First-principles data

According to r2SCAN, the recoil ejection of H from the surface of HF-modified H-Si(111) (originally one H on each top Si, 1.7 HF/nm² added) (outermost H atom with 1 H-Si bond to the surface, recoil along the outward surface normal, 1.15 nm² cell, 0 K) (remark: Bader's method divides the host's own bonds unreliably) has an average QTAIM charge of the Si atoms directly bonded to it before the impulse of 2.07 e.